Calculated properties

## diamond cubic elemental silicon (space group Fd-3m), substitutional Se impurity neighboring a substitutional Au impurity (Se<sub>Si</sub>–Au<sub>Si</sub>), charge +2, spin 1/2, about Cs symmetry, nucleus: Se with 3 Si at 2.43 Å and 1 Au at 2.71 Å, part of the defect, 4.18 Å from the atom with the most spin
r²SCAN on HSE06 geometries results
remark: the isotropic part lacks core polarization; in a test radical the isotropic part was over 25% off the all-electron value
selenium-77 isotropic hfcc: -6.18 MHz
uniaxial hyperfine parameter (A∥ − A<sub>iso</sub>)/2 of selenium-77: 3.14 MHz